| Compound | Case | Method | Remark | Result |
|---|---|---|---|---|
| polar orthorhombic (Pca21) ZrO2 with Sr on 3.12% of the cation sites and compensating vacancies on 1.56% of the O sites | (111) film at +3% biaxial strain, one quasi-random Zr31SrO63 cell, single domain, axis 1 the long one and 3 along the polarization as counted from fluorite | PBEsol | not checked against measurements | elastic stiffness coefficient c11 (Voigt notation) 218 GPa; elastic stiffness coefficient c22 (Voigt notation) 330 GPa; elastic stiffness coefficient c33 (Voigt notation) 340 GPa; elastic stiffness coefficient c23 (Voigt notation) 102 GPa; elastic stiffness coefficient c13 (Voigt notation) 62 GPa; elastic stiffness coefficient c12 (Voigt notation) 86 GPa |
| indium-doped HfO2 in the polar Pca2_1 phase, In on 6.25% of cation sites with compensating V_O on 1.56% of O sites | Hf30In2O63 SQS (one configuration), (111) film, in-plane strain -2% biaxial, single domain, long axis labelled 1, polarization axis labelled 3 with its sense taken from the fluorite parent | r2SCAN+rVV10 | not checked against measurements | elastic stiffness coefficient c11 (Voigt notation) 434 GPa; elastic stiffness coefficient c22 (Voigt notation) 420 GPa; elastic stiffness coefficient c33 (Voigt notation) 416 GPa; elastic stiffness coefficient c23 (Voigt notation) 147 GPa; elastic stiffness coefficient c13 (Voigt notation) 143 GPa; elastic stiffness coefficient c12 (Voigt notation) 182 GPa |
| magnesium-doped Hf0.5Zr0.5O2 in the polar Pca2_1 phase, Mg on 3.12% of cation sites with compensating V_O on 1.56% of O sites | Zr16Hf15MgO63 SQS (one configuration), (001) film, in-plane strain -3% biaxial, single domain, long axis labelled 1, polarization axis labelled 3 with its sense taken from the fluorite parent | r2SCAN+rVV10 | not checked against measurements | elastic stiffness coefficient c11 (Voigt notation) 462 GPa; elastic stiffness coefficient c22 (Voigt notation) 396 GPa; elastic stiffness coefficient c33 (Voigt notation) 435 GPa; elastic stiffness coefficient c23 (Voigt notation) 166 GPa; elastic stiffness coefficient c13 (Voigt notation) 148 GPa; elastic stiffness coefficient c12 (Voigt notation) 222 GPa |
| ZrO2:(La,Nb) in the polar Pca2₁ phase, on 6.25% and 6.25% of cation sites respectively | no applied stress, random alloy modelled by one Zr28La2Nb2O64 SQS, single-domain, axis convention: 1 the longest axis, 3 parallel to P on the fluorite-referenced branch | LDA | not checked against measurements | elastic stiffness coefficient c11 (Voigt notation) 370 GPa; elastic stiffness coefficient c22 (Voigt notation) 381 GPa; elastic stiffness coefficient c33 (Voigt notation) 350 GPa; elastic stiffness coefficient c23 (Voigt notation) 134 GPa; elastic stiffness coefficient c13 (Voigt notation) 123 GPa; elastic stiffness coefficient c12 (Voigt notation) 158 GPa |
| Hf0.5Zr0.5O2:(Sc,P) in the polar Pca2₁ phase, on 3.12% and 3.12% of cation sites respectively | no applied stress, random alloy modelled by one Hf15Zr15ScPO64 SQS, single-domain, axis convention: 1 the longest axis, 3 parallel to P on the fluorite-referenced branch | r2SCAN+rVV10 | not checked against measurements | elastic stiffness coefficient c11 (Voigt notation) 352 GPa; elastic stiffness coefficient c22 (Voigt notation) 371 GPa; elastic stiffness coefficient c33 (Voigt notation) 367 GPa; elastic stiffness coefficient c23 (Voigt notation) 131 GPa; elastic stiffness coefficient c13 (Voigt notation) 112 GPa; elastic stiffness coefficient c12 (Voigt notation) 137 GPa |
| polar orthorhombic (Pca21) HfO2 with Zr on 50% of the cation sites | stress-free, one quasi-random Hf16Zr16O64 cell, single domain, axis 1 the long one and 3 along the polarization as counted from fluorite | LDA | not checked against measurements | elastic stiffness coefficient c11 (Voigt notation) 419 GPa; elastic stiffness coefficient c22 (Voigt notation) 407 GPa; elastic stiffness coefficient c33 (Voigt notation) 388 GPa; elastic stiffness coefficient c23 (Voigt notation) 137 GPa; elastic stiffness coefficient c13 (Voigt notation) 133 GPa; elastic stiffness coefficient c12 (Voigt notation) 171 GPa |
| Si-substituted wurtzite AlN (cation-site fraction 12.5%) with compensating cation vacancies (cation-site fraction 4.17%) | single-domain, fully relaxed Al40Si6N48 supercell, one special quasi-random structure | HSE06 | not checked against measurements | elastic stiffness coefficient c11 (Voigt notation) 388 GPa; elastic stiffness coefficient c12 (Voigt notation) 132 GPa; elastic stiffness coefficient c13 (Voigt notation) 102 GPa; elastic stiffness coefficient c33 (Voigt notation) 359 GPa; elastic stiffness coefficient c44 (Voigt notation) 117 GPa |
| Ti-substituted wurtzite GaN (cation-site fraction 18.8%) with compensating cation vacancies (cation-site fraction 6.25%) | single-domain, fully relaxed Ga36Ti9N48 supercell, one special quasi-random structure | PBEsol | not checked against measurements | elastic stiffness coefficient c11 (Voigt notation) 277 GPa; elastic stiffness coefficient c12 (Voigt notation) 122 GPa; elastic stiffness coefficient c13 (Voigt notation) 95 GPa; elastic stiffness coefficient c33 (Voigt notation) 279 GPa; elastic stiffness coefficient c44 (Voigt notation) 74 GPa |
| barium-doped Hf0.5Zr0.5O2 in the polar Pca2_1 phase, Ba on 3.12% of cation sites with compensating V_O on 1.56% of O sites | Zr16Hf15BaO63 SQS (one configuration), (001) film, in-plane strain -2% biaxial, single domain, long axis labelled 1, polarization axis labelled 3 with its sense taken from the fluorite parent | r2SCAN+rVV10 | not checked against measurements | elastic stiffness coefficient c11 (Voigt notation) 436 GPa; elastic stiffness coefficient c22 (Voigt notation) 369 GPa; elastic stiffness coefficient c33 (Voigt notation) 391 GPa; elastic stiffness coefficient c23 (Voigt notation) 136 GPa; elastic stiffness coefficient c13 (Voigt notation) 134 GPa; elastic stiffness coefficient c12 (Voigt notation) 186 GPa |
| magnesium-doped HfO2 in the polar Pca2_1 phase, Mg on 6.25% of cation sites with compensating V_O on 3.12% of O sites | Hf30Mg2O62 SQS (one configuration), (111) film, in-plane strain 0% biaxial, single domain, long axis labelled 1, polarization axis labelled 3 with its sense taken from the fluorite parent | r2SCAN+rVV10 | not checked against measurements | elastic stiffness coefficient c11 (Voigt notation) 373 GPa; elastic stiffness coefficient c22 (Voigt notation) 393 GPa; elastic stiffness coefficient c33 (Voigt notation) 402 GPa; elastic stiffness coefficient c23 (Voigt notation) 132 GPa; elastic stiffness coefficient c13 (Voigt notation) 114 GPa; elastic stiffness coefficient c12 (Voigt notation) 145 GPa |
| anion-doped polar o-HfO2 with 3.12% of the anion sites occupied by N and 1.56% of the O sites vacant as charge compensation | single-domain (001)-oriented film, +2% biaxial strain, Hf32O61N2 supercell, axis 1 along the long axis, axis 3 along the polarization referenced to fluorite | r2SCAN+rVV10 | not checked against measurements | elastic stiffness coefficient c11 (Voigt notation) 298 GPa; elastic stiffness coefficient c22 (Voigt notation) 385 GPa; elastic stiffness coefficient c33 (Voigt notation) 381 GPa; elastic stiffness coefficient c23 (Voigt notation) 117 GPa; elastic stiffness coefficient c13 (Voigt notation) 84 GPa; elastic stiffness coefficient c12 (Voigt notation) 94 GPa |
| polar Pca2₁ orthorhombic ZrO2 | (001)-oriented film, ε = -2% (biaxial), monodomain, x1 along the long cell axis, x3 along P referenced to fluorite | r²SCAN | not checked against measurements | elastic stiffness coefficient c11 (Voigt notation) 438 GPa; elastic stiffness coefficient c22 (Voigt notation) 396 GPa; elastic stiffness coefficient c33 (Voigt notation) 409 GPa; elastic stiffness coefficient c23 (Voigt notation) 148 GPa; elastic stiffness coefficient c13 (Voigt notation) 133 GPa; elastic stiffness coefficient c12 (Voigt notation) 191 GPa |
| wurtzite Al0.75Sc0.25N alloyed with Zn and Zr at 2.08% and 2.08% of the cation sites, respectively | single-domain, fully relaxed Al34Sc12ZrZnN48 supercell, one special quasi-random structure | HSE06 | not checked against measurements | elastic stiffness coefficient c11 (Voigt notation) 325 GPa; elastic stiffness coefficient c12 (Voigt notation) 147 GPa; elastic stiffness coefficient c13 (Voigt notation) 130 GPa; elastic stiffness coefficient c33 (Voigt notation) 243 GPa; elastic stiffness coefficient c44 (Voigt notation) 104 GPa |
| ZrO2:(Al,Ta) in the polar Pca2₁ phase, on 12.5% and 12.5% of cation sites respectively | no applied stress, random alloy modelled by one Zr24Al4Ta4O64 SQS, single-domain, axis convention: 1 the longest axis, 3 parallel to P on the fluorite-referenced branch | PBEsol | not checked against measurements | elastic stiffness coefficient c11 (Voigt notation) 239 GPa; elastic stiffness coefficient c22 (Voigt notation) 345 GPa; elastic stiffness coefficient c33 (Voigt notation) 332 GPa; elastic stiffness coefficient c23 (Voigt notation) 113 GPa; elastic stiffness coefficient c13 (Voigt notation) 56 GPa; elastic stiffness coefficient c12 (Voigt notation) 91 GPa |
| wurtzite GaN with Ca on 16.7% of the cation sites and Ge on 16.7% of the cation sites | stress-free, one quasi-random Ga32Ca8Ge8N48 cell, single domain | r²SCAN | not checked against measurements | elastic stiffness coefficient c11 (Voigt notation) 272 GPa; elastic stiffness coefficient c12 (Voigt notation) 118 GPa; elastic stiffness coefficient c13 (Voigt notation) 96 GPa; elastic stiffness coefficient c33 (Voigt notation) 277 GPa; elastic stiffness coefficient c44 (Voigt notation) 73 GPa |
| polar orthorhombic (Pca21) ZrO2 with La on 12.5% of the cation sites and compensating vacancies on 3.12% of the O sites | (001) film at 0% biaxial strain, one quasi-random Zr28La4O62 cell, single domain, axis 1 the long one and 3 along the polarization as counted from fluorite | PBEsol | not checked against measurements; the polar phase is strongly distorted | elastic stiffness coefficient c11 (Voigt notation) 287 GPa; elastic stiffness coefficient c22 (Voigt notation) 362 GPa; elastic stiffness coefficient c33 (Voigt notation) 352 GPa; elastic stiffness coefficient c23 (Voigt notation) 133 GPa; elastic stiffness coefficient c13 (Voigt notation) 96 GPa; elastic stiffness coefficient c12 (Voigt notation) 118 GPa |